{"compound": "SiO2(101) (α-cristobalite, OSiMe3: 2.4 nm⁻², OH: 2.4 nm⁻²)", "system": "surface Si atom (bonded to O and 2 C, and to F of the adsorbate; 1.5 Å below the adsorbate-free surface's top heavy atom) beside reacted XeF2 (split into Xe (with no bond to the surface), F (on Si) and CH3F (with CH3 from the slab, with no bond to the surface)), areal coverage of 0.61 per square nanometer", "method": "r²SCAN on r²SCAN+rVV10 geometries", "remark": "one of several forms of this termination; other products may be lower", "Si Bader charge (ground state) [e]": 3.02, "final-state Bader charge of Si, including the core-hole charge [e]": 2.54}